gas-phase reaction SnMe3(CH2Ph) → SnMe3 + CH2Ph by a collision-limit estimate on r2SCAN-D4//PBE0-D3(BJ) (remark: not checked against measurements) -> log10 of an upper bound on the high-pressure rate constant in s⁻¹ (200 °C) -4.5, log10 of an upper bound on the high-pressure rate constant in s⁻¹ (300 °C) -0.3, log10 of an upper bound on the high-pressure rate constant in s⁻¹ (400 °C) 2.7
CH3CHCH* → CH3CCH* + H* on Cu(111) by harmonic transition-state theory on r2SCAN+rVV10//rev-vdW-DF2 (remark: the same calculation in rev-vdW-DF2 missed its lab check on barriers) -> log10 of the forward rate constant in s⁻¹ (200 °C) 6.2, log10 of the forward rate constant in s⁻¹ (300 °C) 7.3, log10 of the forward rate constant in s⁻¹ (400 °C) 8.2, log10 of the backward rate constant in s⁻¹ (300 °C, per site at unit coverages) 5.8
B3-type AlN with cation-site occupancies of 16.7% Ca and 16.7% Zr, stress-free, one quasi-random Al32Ca8Zr8N48 cell by r2SCAN+rVV10 -> volume per cation site 24.41 Å³
transition state for HCl + SiH(NH2)3 → H2 + SiCl(NH2)3 in the gas phase, singlet path; second reactant: a molecular model of a hydride on nitride; surface modeled: silicon nitride by ωB97X-D3(BJ) -> magnitude of the imaginary frequency 547 cm-1, H-Si distance (additional bond between the two reactants) 1.85 Å, H-Si Mayer bond order (additional bond between the two reactants) 0.18, total Hirshfeld charge on the first reactant's atoms -0.27 e
amorphous In2O3 (a-In2O3), O atom (bonded to 4 In; 3.51 Å from the defect) at interstitial H (charge -1; as H on metal; nearest metals In at 1.8 Å, In at 2.2 Å, In at 2.8 Å, In at 3.4 Å and In at 3.5 Å) by LAK on r2SCAN geometries (remark: such values missed their lab check; a learned potential made the glass; usually not the lowest form at this charge) -> quadrupole coupling C_Q of ¹⁷O 3.12 MHz
the reaction Ta(NH2)F5* → TaF5* + NH2* on N-terminated ε-TaN(10-11) by optB88-vdW//rev-vdW-DF2 (remark: the same calculation in rev-vdW-DF2 missed its lab check; a bond is so stretched that an adsorbate may be little more than its pieces; the barrier may be far too high, as the path may not begin at the reactant's lowest pose) -> activation barrier from the adsorbed reactant 0.97 eV
wurtzite zinc oxide (P63mc, no. 186), Zn vacancy defect, charge +1, spin 3/2, about C3v symmetry, nucleus: O with 4 Zn at 1.95 to 1.98 Å, 3.04 Å from the atom with the most spin, mean of 6 alike by hybrid DFT (HSE06) -> isotropic ¹⁷O hyperfine coupling a -1.12 MHz, axial ¹⁷O hyperfine coupling b (A∥ = a + 2b) -1.90 MHz, quadrupole coupling eQVzz/h of ¹⁷O -0.62 MHz, field-gradient asymmetry η 0.35, net spin on the atom (in its Voronoi cell) 0.030 electrons, net s spin on the atom (in its PAW sphere) 0.001 electrons
gas-phase ion-pair formation e⁻ + Zn(CH2Ph)Cl → ZnCl⁻ + CH2Ph⁺ + e⁻ by B2GP-PLYP-D3(BJ)//ωB97X-D3(BJ) (remark: not checked against measurements) -> thermochemical threshold energy at 0 K 7.65 eV